Computed values

DFT (r2SCAN) gives the N_O–Ge_Al complex in α-Al2O3 (lowest-energy structure taken separately for each charge) (remark: the supercell may bias an open shell's anisotropy; not checked against measurements) a min eig(Pij), elastic dipole tensor, q = +1, EF − E_VBM = 0 (positive for expansion) of 2.2 eV, a median eigenvalue of Pij for q = +1 and EF = Ev (positive = lattice expansion) of 5.3 eV and a largest principal value of the elastic dipole tensor in charge state +1 with the Fermi level at the VBM (positive for lattice expansion) of 11.0 eV.

hybrid DFT (HSE06) gives Sc on Si's site next to interstitial O in 4H-SiC [P63mc] (in its lowest form at each charge) (remark: not checked against measurements) a minimum principal component of the elastic dipole tensor for q = 0 (positive = expansive) of 10.7 eV, an intermediate eigenvalue of the elastic dipole tensor in charge state 0 (positive for lattice expansion) of 26.4 eV and a largest eigenvalue of the defect force-dipole tensor at charge 0 (positive when the defect expands the lattice) of 44.2 eV.

DFT (r2SCAN) predicts that a substitutional vanadium impurity at the Sn site in tetragonal rutile SnO2 (lowest-energy structure taken separately for each charge) (remark: the supercell may bias an open shell's anisotropy; not checked against measurements) has a minimum principal component of the elastic dipole tensor for q = 0 (positive = expansive) of -10.1 eV, an intermediate eigenvalue of the elastic dipole tensor in charge state 0 (positive for lattice expansion) of -9.0 eV and a largest eigenvalue of the defect force-dipole tensor at charge 0 (positive when the defect expands the lattice) of -8.2 eV.

DFT (r2SCAN) gives the V_O–Y_Hf complex in hafnon (HfSiO4) (lowest-energy structure taken separately for each charge) (remark: not checked against measurements) a min eig(Pij), elastic dipole tensor, q = -1, EF − E_VBM = 0 (positive for expansion) of 3.1 eV, a median eigenvalue of Pij for q = -1 and EF = Ev (positive = lattice expansion) of 8.8 eV and a largest principal value of the elastic dipole tensor in charge state -1 with the Fermi level at the VBM (positive for lattice expansion) of 9.3 eV.

hybrid DFT (HSE06) gives C on O's site next to Ga on In's site in bixbyite In2O3 [Ia-3] (in its lowest form at each charge) (remark: not checked against measurements) a min eig(Pij), elastic dipole tensor, q = +2, EF − E_VBM = 0 (positive for expansion) of 5.4 eV, a median eigenvalue of Pij for q = +2 and EF = Ev (positive = lattice expansion) of 11.9 eV and a largest principal value of the elastic dipole tensor in charge state +2 with the Fermi level at the VBM (positive for lattice expansion) of 21.9 eV.

hybrid DFT (HSE06) predicts that the Cu_Ga–As_Ga complex in zinc-blende GaAs [#216] (lowest-energy structure taken separately for each charge) has a minimum principal component of the elastic dipole tensor for q = 0 (positive = expansive) of -0.9 eV, an intermediate eigenvalue of the elastic dipole tensor in charge state 0 (positive for lattice expansion) of -0.8 eV and a largest eigenvalue of the defect force-dipole tensor at charge 0 (positive when the defect expands the lattice) of -0.7 eV.

hybrid DFT (HSE06) predicts that As on Si's site next to Ga on Si's site in α-quartz SiO2 [P3221] (in its lowest form at each charge) (remark: not checked against measurements) has a minimum principal component of the elastic dipole tensor for q = 0 (positive = expansive) of -1.7 eV, an intermediate eigenvalue of the elastic dipole tensor in charge state 0 (positive for lattice expansion) of 0.8 eV and a largest eigenvalue of the defect force-dipole tensor at charge 0 (positive when the defect expands the lattice) of 3.3 eV.

DFT (PBEsol) gives interstitial Ca in rutile GeO2 [P42/mnm] (in the lowest form on its migration path) (remark: a rival form or path lies close; not checked against measurements) a min eig(Pij), elastic dipole tensor, q = +2, EF − E_VBM = 0 (positive for expansion) of 25.5 eV, a median eigenvalue of Pij for q = +2 and EF = Ev (positive = lattice expansion) of 32.9 eV and a largest principal value of the elastic dipole tensor in charge state +2 with the Fermi level at the VBM (positive for lattice expansion) of 45.0 eV.

DFT (r2SCAN) gives Al on Ge's site next to N on Ge's site in diamond-cubic Ge [Fd-3m] (in its lowest form at each charge) a minimum principal component of the elastic dipole tensor for q = 0 (positive = expansive) of -12.3 eV, an intermediate eigenvalue of the elastic dipole tensor in charge state 0 (positive for lattice expansion) of -11.1 eV and a largest eigenvalue of the defect force-dipole tensor at charge 0 (positive when the defect expands the lattice) of -11.1 eV.

hybrid DFT (HSE06) predicts that Be on C's site next to Be on C's site in C [Fd-3m] (in its lowest form at each charge) has a min eig(Pij), elastic dipole tensor, q = -1, EF − E_VBM = 0 (positive for expansion) of 3.6 eV, a median eigenvalue of Pij for q = -1 and EF = Ev (positive = lattice expansion) of 23.8 eV and a largest principal value of the elastic dipole tensor in charge state -1 with the Fermi level at the VBM (positive for lattice expansion) of 32.7 eV.

DD-r2SCAN predicts that the S_N–B_Al complex in 2H-AlN (lowest-energy structure taken separately for each charge) (remark: not checked against measurements) has a min eig(Pij), elastic dipole tensor, q = +1, EF − E_VBM = 0 (positive for expansion) of -3.1 eV, a median eigenvalue of Pij for q = +1 and EF = Ev (positive = lattice expansion) of 2.1 eV and a largest principal value of the elastic dipole tensor in charge state +1 with the Fermi level at the VBM (positive for lattice expansion) of 8.8 eV.

DFT (PBEsol) gives In on Al's site next to a vacancy of Al in zinc-blende AlAs [F-43m] (in the lowest form on its migration path) (remark: a rival form or path lies close; not checked against measurements) a min eig(Pij), elastic dipole tensor, q = -3, EF − E_VBM = 0 (positive for expansion) of -3.4 eV, a median eigenvalue of Pij for q = -3 and EF = Ev (positive = lattice expansion) of -2.8 eV and a largest principal value of the elastic dipole tensor in charge state -3 with the Fermi level at the VBM (positive for lattice expansion) of -2.2 eV.